Formula; Space group; Method; Electronic density of states near the Fermi level (within about 0.4 eV) [states/eV per atom]
orthorhombic AgCu₂GaS₄; Pmn2₁; LDA (VWN); 0.659